Calculated properties

## TiAl2 (I41/amd), Bi substituting for Ti, 1 in 8
r2SCAN-L results
remark: doubtful: it includes the strain energy of another functional's geometry
substitution energy: 3.90 eV

## In2GaAl3Sb6 (P1, triclinic), substitutional Pb impurity at the Al site (site 1 of 2), substitution level 1/9
DFT-r2SCAN results
remark: doubtful
substitution energy: 1.23 eV

## RbSe (P31m, trigonal), substitutional Te impurity at the Se site (site 2 of 2), substitution level 1/18
MACE-MPA-0 (machine-learned potential) results
substitution energy: 0.13 eV

## RbTlBr3 (R-3, rhombohedral), substitutional Zn impurity at the Tl site (site 1 of 2), substitution level 1/6
BEEF-vdW results
remark: doubtful: it includes the strain energy of another functional's geometry
substitution energy: 0.17 eV

## Ta2W3Mo3 (Pmm2, orthorhombic), substitutional Nb impurity at the Mo site (next to 4 Mo, 2 Ta and 2 W), substitution level 1/12
WC results
remark: doubtful: it includes the strain energy of another functional's geometry
substitution energy: -0.09 eV

## GeSi7 (P2/c, monoclinic), substitutional P impurity at the Ge site, substitution level 1/4
DFT-HSE06 results
remark: doubtful: it includes the strain energy of another functional's geometry
substitution energy: 0.43 eV

## Ti4AuZnC2 (P-6m2, hexagonal), substitutional N impurity at the C site, substitution level 1/8
DFT-r2SCAN results
substitution energy: -2.05 eV

## Ba4ZnIn2 (I4/mmm, tetragonal), substitutional Pb impurity at the In site, substitution level 1/8
DFT-HSE06 results
substitution energy: -0.61 eV

## KMo2O2Cl7 (C2/c, monoclinic), substitutional Se impurity at the Cl site (site 4 of 4), substitution level 1/14
DFT-r2SCAN results
substitution energy: 1.74 eV

## chalcopyrite AgGaTe2, substitutional Mo impurity at the Ag site, substitution level 1/8
DFT-PBEsol results
substitution energy: 2.95 eV

## Cu3Au-type PtCu3, substitutional Cr impurity at the Pt site, substitution level 1/8
r2SCAN+rVV10 results
substitution energy: 1.19 eV

## TaNi9Zn2 (P4/mmm, tetragonal), substitutional Mg impurity at the Zn site, substitution level 1/8
SOGGA results
remark: doubtful: it includes the strain energy of another functional's geometry
substitution energy: 0.38 eV

## FeCoAl2 (Pmma), Sn substituting for Al (next to 2 Co and 6 Fe), 1 in 16
DFT (LDA) results
remark: doubtful: it includes the strain energy of another functional's geometry
substitution energy: 2.55 eV

## Ti2NbCo6Pt3 (Pm), Cu substituting for Pt (next to 8 Co, 2 Nb and 2 Ti), 1 in 6
DFT-HSE06 results
remark: doubtful: it includes the strain energy of another functional's geometry
substitution energy: -5.33 eV

## RbK3Au2P2 (Pm, monoclinic), substitutional Cs impurity at the K site (site 2 of 3), substitution level 1/12
DFT-HSE06 results
remark: doubtful: it includes the strain energy of another functional's geometry
substitution energy: 0.17 eV

## Ta2WSe4Te2 (P3m1, trigonal), substitutional P impurity at the Te site (site 1 of 2), substitution level 1/8
rVV10 results
substitution energy: 0.11 eV

## MoMnFeGa (F-43m, cubic), substitutional Ge impurity at the Ga site, substitution level 1/8
rMS-RPBEl results
remark: doubtful: it includes the strain energy of another functional's geometry
substitution energy: 0.04 eV

## Mg6Rh2Pd (P-3m1, trigonal), substitutional Zn impurity at the Mg site (next to 3 Mg, 1 Pd and 3 Rh), substitution level 1/24
DFT-HSE06 results
substitution energy: -0.12 eV

## Ga3P2As (P3m1, trigonal), substitutional Si impurity at the Ga site (site 4 of 6), substitution level 1/18
r2SCAN+D3(BJ) results
substitution energy: 1.72 eV

## Au3In4 (I-43d, cubic), substitutional Ag impurity at the Au site, substitution level 1/12
DFT-HSE06 results
remark: doubtful: it includes the strain energy of another functional's geometry
substitution energy: 0.49 eV

## Ba8Sr6Ir (R-3, rhombohedral), substitutional La impurity at the Ba site (12-fold site), substitution level 1/16
r2SCAN+rVV10 results
substitution energy: 0.88 eV

## Y6ScInN8 (P2/m), Si substituting for N (site 3 of 4), 1 in 16
DFT-r2SCAN results
substitution energy: 5.29 eV

## pyrite-type GeN2 (Pa-3), F substituting for N, 1 in 16
DFT (LDA) results
remark: doubtful: it includes the strain energy of another functional's geometry
substitution energy: -0.45 eV

## HfZrAg (I4mm, tetragonal), substitutional Ti impurity at the Zr site, substitution level 1/9
PET-OMat-S (machine-learned potential) results
substitution energy: 0.27 eV

## Cu3Sn (P6_3/mmc, hexagonal), substitutional Hf impurity at the Cu site, substitution level 1/18
r2SCAN+SOC results
remark: doubtful
substitution energy: 0.35 eV

## chalcopyrite ZnSnAs2 (I-42d), Sc substituting for Zn, 1 in 8
DFT (LDA) results
remark: doubtful: it includes the strain energy of another functional's geometry
substitution energy: -0.34 eV

## TaSiC2 (Cm), Ge substituting for C (site 5 of 8), 1 in 24
PET-OMAD-S (machine-learned potential) results
substitution energy: 2.77 eV

## zinc-blende SiGe, substitutional Na impurity at the Si site, substitution level 1/27
DFT-r2SCAN results
remark: doubtful
substitution energy: 2.67 eV

## NbMo7 (P4/mmm, tetragonal), substitutional W impurity at the Mo site (site 1 of 4), substitution level 1/28
GAM results
remark: doubtful: it includes the strain energy of another functional's geometry
substitution energy: -0.01 eV

## MgZr2In (P4/mmm, tetragonal), substitutional Ga impurity at the In site, substitution level 1/8
DFT-PBEsol results
substitution energy: -0.19 eV

## MnFe (P-6m2, hexagonal), substitutional Mo impurity at the Fe site, substitution level 1/18
BEEF-vdW results
substitution energy: 0.61 eV

## 6H-SiC (P63mc), Fe substituting for Si (site 3 of 3), 1 in 24
DFT-r2SCAN results
substitution energy: 3.83 eV